First-principles data

At the ωB97M-V/C-PCM//B3LYP-D4 level, Si–O bond cleavage in SiF$_3$-OZr(OH)$_3$ (zirconium silicate cluster model) by HF in aqueous solution (plus 3 explicit H2O, etchant conc. 1 M, proceeding associatively) (remark: this method missed its lab check; the metal has fewer neighbors than in many solids, so may react far more easily than its film; the metal may hold too few waters; forms with a further bridge, which can be much lower, were left out) shows a Gibbs free energy of activation ΔG‡ at 25 °C for the greatest climb from the reactants or any previously reached minimum of 42.1 kJ/mol and a log10 of the per-bond transition state theory rate in s⁻¹ at 25 °C in 1 M etchant of 5.4.

At the r2SCAN molecular dynamics level, the recoil ejection of SiF3 from the surface of Si0.5Ge0.5(100)-(2×1), with one H on each dimer atom, then modified (added HF: 4.9 per nm²) (kick along the outward normal to the group SiF3 as a whole, which has 1 Si-Ge bond to the surface and whose Si lies 1.44 Å below the highest atom, 1.22 nm² cell at 0 K, one trajectory after a recoil of 4.797 eV, the departing fragment being the kicked atoms with any ligands that hung on them, less any that have broken away) (remark: may be off, as the trajectory didn't conserve energy well) shows an upward displacement of the departing fragment at t = 16.3 fs of 0.53 Å, an upward displacement of the departing fragment at t = 31.3 fs of 1.00 Å, an upward displacement of the departing fragment at t = 49.3 fs of 1.52 Å, an upward displacement of the departing fragment at t = 68.8 fs of 2.02 Å, an upward displacement of the departing fragment at t = 92.8 fs of 2.53 Å and an upward displacement of the departing fragment at t = 124.3 fs of 3.02 Å.

According to r2SCAN+rVV10, the removal of one surface atom as Ru(g) on ruthenium (0001) surface, bare before adsorption, with 4.0 × 10¹⁴ I atoms/cm² adsorbed (0.76 nm² surface cell) (remark: not checked against measurements; an upper bound) has a ΔE$_{removal}$ at the most favorable site found, with any ligands drawn from the surface of 8.28 eV.

At the r2SCAN+rVV10 level, the band of the In-O stretch of OH bonded to Ga and In (mixed with the Ga-O stretch of OH bonded to Ga and In; one mode per cell) at the reacting site before the step O-H* + O-AlMe2* → (O)2AlMe* + CH4 (earlier: AlMe3 monomer binds at O-H and loses Me as CH4) on a-InGaZnO$_4$ with 6.9 surface OH sites per nm² (cell area 1.2 nm²) (remark: such values missed their lab check in r2SCAN+rVV10; one small patch, and a learned potential made the glass; noisy force constants; less sure, as it couples to atoms that were held) shows a ν̃_harm of 464 cm-1 and a ν̃_harm with H replaced by ²H of 415 cm-1.

According to G0W0@ωB97X-D3(BJ)//ωB97X-D3(BJ), gaseous SnMe3(NMe2) (name: (dimethylamido)trimethyltin) (remark: not checked against measurements) has a binding energy of occupied level 14, counted from the highest, with levels of like energy grouped of 22.4 eV, a binding energy of occupied level 15, counted from the highest, with levels of like energy grouped of 22.5 eV and a binding energy of occupied level 16, counted from the highest, with levels of like energy grouped of 26.9 eV.

At the RPBE ΔSCF on r2SCAN+rVV10 geometries level, an N atom (in C4H12N2Ti; bonded to 2 C and Ti) of the adsorbed product of the step Ti(NMe2)3* → Ti(NMe2)2* + NMe2* (earlier: Ti(NMe2)4 dissociates at its bond to NMe2) on pristine Mo(110) (adsorption density 0.89 nm⁻²) (remark: its lab check passed, but had no case like this; the product may have lower forms; the hole is probably overscreened in this small cell) shows an E$_B$(N 1s) (E$_F$ = 0, calibrated to one experimental line) of 397.91 eV.

At the r2SCAN-D4//ωB97X-D3(BJ) level, the gas-phase protolysis Ta(CH3O)3F2 + CH3OH → Ta(CH3O)4F + HF (remark: the same calculation in ωB97M-V missed its lab check on transition metals' reaction enthalpies) shows a H(products) − H(reactants) at 298 K of 33.1 kJ/mol.

At the HSE06 level, the complex formed by a F-on-O substitution and a W-on-Hf substitution in HZO (space group Pc) (polar orthorhombic phase, Hf and Zr in alternate (001) planes, charge +1, spin 1, on the O site with 2 Hf and 1 Zr at a mean 2.11 Å, about C1 symmetry, nucleus: Hf with 7 O at 2.03 to 2.24 Å, 3.42 Å from the atom with the most spin) (remark: hardly checked against measurements for such a metal; the isotropic part lacks core polarization) shows a ¹⁷⁷Hf principal hyperfine coupling constant (smallest in magnitude) of 8.58 MHz, an intermediate-magnitude principal value of the ¹⁷⁷Hf hyperfine tensor of 9.05 MHz and a ¹⁷⁷Hf principal hyperfine coupling constant (largest in magnitude) of 10.1 MHz.

According to r2SCAN on r2SCAN+rVV10 geometries, a substrate-free HfO$_2$ film 6 cation layers thick, cut parallel to the (101) plane of the tetragonal P42/nmc crystal (indexed on a 3.6 × 3.6 × 5.2 Å cell, with 2 H2O taken up on each face, doped with 2 Y for Hf and 1 O vacancy per 45 Å² cell, dopants in the second cation layer at the face with the lower vacuum level before doping) (remark: the same calculation in r2SCAN+rVV10 missed its lab check; the doped film is only metastable with the dopants in the middle) has a segregation energy ΔE$_{seg}$ (zero for Y at the film centre, negative = more stable) of 0.002 eV per Y.

According to r2SCAN+rVV10, a single Zr adatom supported on a WS$_2$ monolayer sheet (remark: this method missed its lab check on barriers; the adatom is metastable, as it's lower once it enters or rearranges the surface) has an adatom migration barrier for hopping in the most favorable direction of 0.481 eV.

At the LC-ωPBE-D3(BJ)/SMD//B3LYP-D4 level, the aqueous cleavage of the Si-Si bond of SiH2(NH2)-SiH3 (a cluster model of silicon-rich nitride) by HF (3 further explicit waters, etchant at 1 mol/L, an alternative to the lowest path found, associative path) (remark: this method missed its lab check; rough, as a constrained structure stands in for a saddle) shows a Gibbs free energy of activation ΔG‡ at 25 °C for the greatest climb from the reactants or any previously reached minimum of 122.7 kJ/mol.

At the r2SCAN+rVV10 level, (111)-oriented polar orthorhombic HfO$_2$ (space group Pca2_1) between short-circuited (0001)-oriented cobalt electrodes (6 cation planes thick, hcp Co strained to fit the film, abrupt single-domain model, polarization counted from cubic fluorite, at the interface that the polarization points away from) (remark: not checked against measurements; an electrode reconstructed) shows an interplanar distance from the film's interfacial cation layer to the nearest electrode plane of 2.79 Å, an out-of-plane buckling of the electrode's atomic layer adjacent to the film of 0.44 Å, a net charge of the nearer electrode half by Bader partitioning, normalised to interface area of 1.54 e/nm², a mean magnetic moment in the electrode's first plane of 1.80 μB, a mean Bader charge on the outermost oxygen atoms of the film of -1.28 e and a maximum height of the film's O atoms above its outermost cation plane of 1.27 Å.

According to B3LYP-D4/C-PCM with 12 explicit outer waters, the [Rh(C$_3$H$_4$N$_2$)(OH)(H$_2$O)$_4$]²⁺ complex in water (octahedral, singlet, ligand bound by 1 ring N, protonated at ring N; ligand, in any protonation state: pyrazole) has an avg. d(Rh–N_ring) of 2.012 Å, a Rh–O(H) bond length (avg.) of 2.013 Å, a mean bond length ⟨Rh–O$_w$⟩ of 2.076 Å, a number of H-bonds donated to outer-shell waters of 10 and a number of hydrogen bonds accepted from outer-sphere water molecules of 5.

At the HSE06 + transition-state theory with r2SCAN prefactors level, a-In-Ga-Zn-O (In:Ga:Zn = 2:2:1) containing an H_i defect (168-atom cell, configuration 5) (remark: a learned potential made the glass; the activation energy is too high, to judge by measurements) shows a lg(D$_0$ / cm² s⁻¹), charge state +1, Arrhenius fit over 100–400 °C of -0.7.

At the r2SCAN+rVV10 level, the 10-cation-layer free-standing (010) slab of C2/m θ-Al$_2$O$_3$ (indices for (a, b, c) = (11.8, 2.9, 5.6) Å, 3 HF(ads) per 64 Å² on each side) (remark: not checked against measurements) shows a relative change in interlayer spacing from the bulk value for cation layers 1 and 2 (layer 1 at the surface, mean of the two faces) of -6.6 %, a relative change in interlayer spacing from the bulk value for cation layers 2 and 3 (layer 1 at the surface, mean of the two faces) of 3.3 %, a relative change in interlayer spacing from the bulk value for cation layers 3 and 4 (layer 1 at the surface, mean of the two faces) of -1.2 %, a relative change in interlayer spacing from the bulk value for cation layers 4 and 5 (layer 1 at the surface, mean of the two faces) of 0.7 % and a relative change in interlayer spacing from the bulk value for cation layers 5 and 6 (layer 1 at the surface, mean of the two faces) of -0.5 %.

According to PBEsol ΔSCF on HSE06 geometries, an added P atom (bonded to 3 N at 1.70 to 1.76 Å; 2.1 Å into the amorphous Si3N4 from the interface) at a Si dangling bond (backed by three N) with P in place of the Si (charge 0; 2.1 Å into the amorphous Si3N4 from the interface) in a stack of SiO2 on Si3N4 (remark: atoms' shifts narrowly missed their lab check; one small model of the interface) has a P 2p3/2 BE vs. amorphous Si$_3$N$_4$ VBM (calibrated to one measured line) of 130.85 eV.

According to r2SCAN+rVV10, a Si dangling bond back-bonded to three O atoms near the interface of SiO$_2$ on Si$_{0.5}$Ge$_{0.5}$(001) strained to Si (3.6 Å into the amorphous SiO2 from interface 2, total charge 0, reaction: Si• + H2S → Si-SH + H) (remark: one path at one site in one model; an end point may not be fully relaxed; not checked against measurements) has a barrier for the forward reaction of 0.15 eV, an E$_a$,rev of 0.05 eV and a reaction energy of 0.11 eV.

According to r2SCAN on r2SCAN+rVV10 geometries, a C atom (in C5HF6O2; bonded to 3 F and C; one of 2 alike) of reacted hexafluoroacetylacetone (enol) (split into C5HF6O2 (on Hf) and H (on O)) on aminated monoclinic HfO2(001), with 3.8 bridging NH2 and 3.8 bridging OH per nm² (coverage 0.95 per nm²) (remark: the surface is metastable, as it has a lower form; other products may be lower) has a ground-state Bader charge of C of 1.84 e and an initial-state C 1s CLS range over like atoms (max − min) of 0.19 eV.

At the r2SCAN with a full core hole level, the mean spectrum of 8 random O atoms in a-InGaZnO (In:Ga:Zn = 10:1:1) (no defects, quench #6, broadening = 1 eV, energy calibrated to expt. ZnO peak) (remark: such values missed their lab check; a learned potential made the glass) shows an O K-edge absorption onset at a cross section of 0.25 Mb of 531.49 eV, an O K-edge XAS centroid (528–548 eV) of 538.28 eV, a photon energy of the 1st of 2 absorption maxima at the oxygen K edge of 533.5 eV and a position of the 2nd of 2 oxygen K-edge absorption peaks of 537.7 eV.

At the binary-encounter-Bethe (BEB) theory on G0W0 levels//ωB97X-D3(BJ) level, gaseous SiHFCl2 (name: dichlorofluorosilane) (remark: this method missed its lab check) shows a maximum total electron ionization cross section σ$_{max}$ of 10.2 Å².

At the r2SCAN+rVV10 level, the etch step (*O)3Si(OH) + H2O(g) → (*O)2Si(OH)2 + *OH (H2O breaking the Si-O back bond) on a-SiO$_2$ (1.4 free OH nm⁻²) (Si site, reactant r(Si-O) = 1.62, 1.63, 1.65, 1.66 Å, rupture of the 1.66 Å bond, A$_{cell}$ = 1.45 nm²) (remark: one patch of a glass that a learned potential made; one site of one small amorphous model; the surface is metastable, as it has a lower form) shows a zero-point energy term ΔZPE in the reaction barrier from the adsorbed state of 0.02 eV, a ZPE(TS) − ZPE(separated reactants) of 0.12 eV, a zero-point vibrational energy (ZPVE) correction to the pre-reaction adsorption energy of 0.09 eV and a ΔZPE of reaction, from isolated reactants to product of 0.13 eV.

According to transition-state theory on HSE06-D3(BJ)//r2SCAN+rVV10 with a ωB97M-V cluster correction, the reaction N-SiCl3* + NH2 → N-SiCl2(NH2)* + Cl (ligand's substitution by a radical; following N-H* + SiCl4 → N-SiCl3* + HCl; the grafted Si is bonded to one NH of the surface) on β-Si3N4(0001) with 6.0 NH2 and 6.0 NH per nm² (1.50 nm² cell) (remark: not checked against measurements; its electronic state is in doubt; the products lie above the transition state) has a lg(r/s⁻¹) per free surface site, gas → TS, 1 Torr, 100 °C of -0.1, a lg(r/s⁻¹) per free surface site, gas → TS, 1 Torr, 200 °C of 0.4, a lg(r/s⁻¹) per free surface site, gas → TS, 1 Torr, 300 °C of 0.7, a lg(r/s⁻¹) per free surface site, gas → TS, 1 Torr, 400 °C of 0.9, a lg(k/s⁻¹), path start → TS, at 100 °C of 6.1 and a lg(k/s⁻¹), path start → TS, at 200 °C of 7.2.

At the HSE06 on r2SCAN geometries level, Be-substituted cubic BN (F-43m) ([Be] = 5.3×10²¹ cm⁻³, 6.25% of B sites) (neutral dopants on a regular lattice, r2SCAN cell of the dopant-free crystal, SOC off) (remark: not checked against measurements) shows a host-core-aligned shift of the valence band maximum (VBM) with doping of 0.357 eV, a fraction of spectral weight preserved at the valence band edge of 95 %, a beryllium character of the valence band edge of 2.5 %, a doping-induced conduction band edge shift (aligned at the host cores) of 0.206 eV, a retained spectral weight at the conduction band minimum (CBM) of 99 % and a fraction of the conduction band edge state on beryllium of 3.3 %.

According to DD-PBE0 on HSE06 geometries, the complex formed by Zn at a substitutional site and Ni at an interstitial site in c-silicon (charge -1, spin 1/2, about Cs symmetry, nucleus: Ni with 5 Si at 2.30 to 2.34 Å and 1 Zn at 2.38 Å, part of the defect and with the most spin) (remark: transition-metal guests' couplings missed their lab check; much of the isotropic part may be the PAW potential's error; the orbital term is left out, and may be large) has an isotropic component of the nickel-61 hyperfine tensor of 35.6 MHz.

According to rev-vdW-DF2, solid Fe(C9H15O2)3 (C9H15O2 has SMILES CCCCC(C(C)=O)=C(C)[O-]) (molecular crystal, space group P-1, 2 formula units per primitive cell, hypothetical packing copied from the Co analogue) has a mean bond length ⟨d(Fe–O)⟩ of 2.008 Å, a closest intermolecular O···H contact of 2.36 Å, a smallest intermolecular H–H separation of 2.17 Å, a smallest intermolecular C–C separation of 3.37 Å and a closest intermolecular Fe···C contact of 4.34 Å.

At the r2SCAN on HSE06 geometries level, Ga on Mg's site next to Li on Mg's site in MgO (space group Fm-3m) (charge +1, spin 1/2, about Cs symmetry, nucleus: Ga with 6 O at 1.99 to 2.06 Å, part of the defect, 3.61 Å from the atom with the most spin) (remark: HSE06, which gave the structure, may spread the hole too far) shows a ⁶⁹Ga quadrupolar coupling constant C$_Q$ of -3.03 MHz and an integrated spin magnetization in the atom's Voronoi volume of -0.001 electrons.

At the RPBE level, a single B adatom on Fe(100) (remark: not checked against measurements) shows an energy of adsorption from the free atom (negative for stable adsorption) of -6.492 eV.

According to HISS, N on O's site in bixbyite In2O3 (space group Ia-3) (net spin 1 μB at charge +2 and 0 μB at charge +1) (remark: one charge is never the lowest (negative U); this method missed its lab check) has a (2+/+) level relative to the valence band maximum of 2.11 eV and a (2+/+) level's depth below the conduction band minimum of 1.43 eV.

According to PBEsol on r2SCAN geometries, an added Pt atom in a-TaC (inserted into the largest voids, then relaxed, average over sites) (remark: the same calculation in r2SCAN missed its lab check; a learned potential made the glass; the glass settled further at some sites; some hops end in hardly any well; single hops understate the barrier to diffusion) has an energy barrier of the most facile single hop of 1.93 eV and an E$_{sol}$ at the saddle point of the easiest hop, referenced to bulk Pt of 1.03 eV.

At the transition-state theory on r2SCAN+rVV10 level, an individual W adatom on Cu(110) at +3% (tensile) in-plane biaxial strain (remark: not checked against measurements; the adatom is metastable, as it's lower once it enters or rearranges the surface; functionals disagree on its spin; the prefactor is assumed, and may be tenfold off; only a scale, as the barrier is under 3 kT) shows an exchange rate per path with a surface atom at 250 °C of 1.3e+11 s⁻¹ and an exchange rate per path with a surface atom at 400 °C of 2.4e+11 s⁻¹.

According to PBEsol on HSE06 geometries, a Ni-on-Zr substitution in monoclinic zirconium oxide (charge +2, spin 1, about C1 symmetry, nucleus: O with 3 Zr at 2.15 to 2.23 Å, 2.57 Å from the atom with the most spin) (remark: a lower, rearranged state exists) has a ¹⁷O Fermi contact term of -12.8 MHz, an anisotropic ¹⁷O hyperfine coupling constant b (A∥ = a + 2b) of -41.9 MHz, an e²qQ/h for ¹⁷O of -7.64 MHz and an integrated spin magnetization in the atom's Voronoi volume of 0.546 electrons.

According to LAK with a full core hole on r2SCAN geometries, an O atom (neighbours Ga at 1.85 Å (which has 5 O), Ga at 1.87 Å (4 O), Ga at 2.02 Å (5 O); 1.45 Å from the defect) at an O vacancy (charge +2; the missing O was bonded to 3 Ga; nearest metals Ga at 1.8 Å, Ga at 2.0 Å, Ga at 2.4 Å, Ga at 3.2 Å and Ga at 3.2 Å) in amorphous Ga-Zn oxide (Ga:Zn = 5:1) (1 eV broadening, energy scale calibrated to ZnO's measured peak) (remark: such values missed their lab check; a learned potential made the glass) has a location of the 5th of 5 maxima in the O K-edge absorption cross-section of 546.2 eV.